formula & space group & system & functional & result \\
\hline
MgBi2O6 & P42/mnm & As substituting for Bi, 25% As & HSE06 & calculated E$_{LUMO}$ − E$_{HOMO}$ 1.192 eV \\
triclinic SnGeSi$_8$ & No. 1 & neutral Si-site vacancy (site 2 of 8), supercell size: 30 atoms & HSE06 & calculated E$_{LUMO}$ − E$_{HOMO}$ 0.000 eV \\
monoclinic MgMoF$_6$ & No. 12 & substitutional S on the F site (site 1 of 2), 1 out of 24 & PBE0 & calculated E$_{LUMO}$ − E$_{HOMO}$ 3.113 eV; net spin magnetic moment per cell 7 μB; largest local magnetic moment (spin contribution) 1.296 μB \\
delafossite YCuO$_2$ & No. 166 & substitutional Sn on the Y site, 1 out of 7 & LC-ωPBE & calculated E$_{LUMO}$ − E$_{HOMO}$ 5.827 eV; net spin magnetic moment per cell 1 μB; largest local magnetic moment (spin contribution) 0.406 μB \\
cubic Ca$_2$Sb$_2$O$_7$ & No. 227 & - & TPSS & calculated E$_{LUMO}$ − E$_{HOMO}$ 0.083 eV \\
trigonal Pt$_5$S$_4$Se$_5$Te & No. 156 & neutral antisite S on the Pt sublattice (site 4 of 5), supercell size: 45 atoms & r²SCAN+D3(BJ) & calculated E$_{LUMO}$ − E$_{HOMO}$ 0.040 eV \\
tetragonal Ag$_6$TaNbS$_8$ & No. 115 & neutral antisite Nb on the Ag sublattice (site 2 of 3), supercell size: 32 atoms & HISS & calculated E$_{LUMO}$ − E$_{HOMO}$ 1.611 eV \\
Bi3SbTe6 & P21/m & Si substituting for Bi (site 2 of 3), 1 in 12 & LDA & calculated E$_{LUMO}$ − E$_{HOMO}$ 0.000 eV \\